Computed values

Au5Si2Bi2 in P-1 | DFT (r2SCAN) | N_5d(EF) of Au in states/(eV·Au atom): 0.079 | N_3p(EF) of Si in states/(eV·Si atom): 0.40 | N_6s(EF) of Bi in states/(eV·Bi atom): 0.019 | N_6p(EF) of Bi in states/(eV·Bi atom): 0.42
RhPtSb4 in P21/c | DFT (r2SCAN) | theoretical electronic band gap: 0.0 eV
Rh6Zn2B in Fm-3m | DFT (r2SCAN) | shear modulus: 75.3 GPa | E-modulus: 203 GPa | lateral contraction ratio ν: 0.35 | density ρ: 10.6 g/cm3 | modulus of hydrostatic compression: 224 GPa | universal anisotropy: 0.21
Mg3Rh2Pd in Cmmm | DFT (r2SCAN) | product of resistivity and electron mean free path along the least favourable axis: 11.6 ×10⁻¹⁶ Ω m²
TlCdRhCl6 in P312 | r²SCAN+rVV10 | conduction-band effective mass parallel to the ab plane: 1.7 m_e | electron effective mass along [001]: 1.1 m_e
Y5GeS4 in I4/m | DFT (r2SCAN) | theoretical electronic band gap: 0.0 eV
Ni4Ir3Zn in C2/m | DFT (r2SCAN) | occupation n_3d per Ni atom: 8.8 | barycentre of the filled part of the Ni 3d band referenced to the Fermi energy: -2.15 eV | occupation n_5d per Ir atom: 8.0 | barycentre of the filled part of the Ir 5d band referenced to the Fermi energy: -3.52 eV | occupation n_3d per Zn atom: 10 | barycentre of the filled part of the Zn 3d band referenced to the Fermi energy: -7.52 eV
K4IrO4 in C2/m, 193Ir Mössbauer spectrum | DFT (r2SCAN) | isomer shift (IS) at the Ir site relative to Ir metal: 1.90 mm/s
AgAl5 in Pmmm | DFT (r2SCAN) | imaginary part of the dielectric constant due to interband transitions at 0.5 eV: 103 | imaginary part of the dielectric constant due to interband transitions at 0.75 eV: 86 | imaginary part of the dielectric constant due to interband transitions at 1 eV: 57 | imaginary part of the dielectric constant due to interband transitions at 1.25 eV: 41 | imaginary part of the dielectric constant due to interband transitions at 1.5 eV: 38 | imaginary part of the dielectric constant due to interband transitions at 2 eV: 26
ordered SnTe0.2Se0.8 in C2/m | r²SCAN+rVV10 | N_5s(EF) of Sn in states/(eV·Sn atom): 0.001 | N_5p(EF) of Sn in states/(eV·Sn atom): 0.006 | N_5s(EF) of Te in states/(eV·Te atom): 0.002 | N_5p(EF) of Te in states/(eV·Te atom): 0.002 | N_4p(EF) of Se in states/(eV·Se atom): 0.002
CsKLi2Te2 in P4mm | r²SCAN+rVV10 | me*: 0.30 m_e
Li4TlBiO6 in C2 | r²SCAN with spin–orbit coupling | magnitude of the valence-band spin splitting: 8 meV | valence-band spin-splitting constant: 0.06 eV Å | spin-splitting energy ΔE (CB): 0.00 meV